DFT results

According to DFT (r2SCAN), F interstitial in an amorphous HfO2 stack sandwiched between TiN(001) electrodes, with 5.2 more O atoms per nm² (2.3 Å inside the electrode from interface 1, 8.6×10¹³ per cm²) (remark: one site in one model; the defect moves or rebonds away from this site; only metastable here) has a shortest bond length of the F atom, to Ti of 2.17 Å and a Bader charge of the F atom of -0.88 e.